Computed values

MgO (space group Fm-3m), B on Mg's site next to B on Mg's site, charge -1, spin 1/2, about C2v symmetry, nucleus: Mg with 6 O at 2.03 to 2.18 Å, 2.67 Å from the atom with the most spin, mean of 4 alike by HSE06 (remark: the isotropic part lacks core polarization) → ²⁵Mg principal hyperfine coupling constant of smallest magnitude 0.76 MHz, magnesium-25 hyperfine interaction along the principal axis of second-strongest coupling 0.95 MHz, magnesium-25 hyperfine interaction along the principal axis of strongest coupling 1.18 MHz